r2SCAN run on Cs2AlH3F2 (Amm2) finished: me* = 0.72 m₀
PBEsol+D3 run on Ba3Pb5O8 (I4mm) finished: me* = 1.08 m₀
LDA run on Cu2ZrS3 (P21/m) finished: me* = 0.64 m₀
r2SCAN run on Li10CuAgO8 (C2/m) (remark: doubtful: two programs disagree under PBEsol) finished: me* = 1.19 m₀
rev-vdW-DF2 run on WSSe (Pnma), sheet, 3 layers (remark: doubtful) finished: me* = 0.58 m₀
mBEEF run on SnPt2Se6 (P-31m), sheet, 1 layer finished: me* = 0.74 m₀
r²SCAN+rVV10 run on PdPtSe2O6 (P-1) finished: me* = 1.49 m₀
mBJ run on In4Ga2ScAlO12 (P1) finished: me* = 0.36 m₀
PBEsol run on Ba2HfS2Se2 (I4/mmm) (remark: doubtful) finished: me* = 0.24 m₀
HISS run on Mg2Ga2S5 (P-3m1) finished: me* = 0.25 m₀
PBEsol run on Sc2Zr2O7 (C2/m) finished: me* = 0.87 m₀
r2SCAN run on YAgSSe (P21) finished: me* = 0.43 m₀